Computed values

When a substitutional sulfur impurity at the germanium site in zinc-blende GeSi (ordered model, charge q = 0) is calculated with DFT (PBEsol) (remark: rough, as its electronic state depends on the k-points; the force constants are rough), the on-site force constant of S along the softest direction is 3.1 eV/Å², the middle eigenvalue of the on-site force-constant matrix of S is 3.1 eV/Å² and the S self-force constant along the stiffest principal axis is 6.2 eV/Å².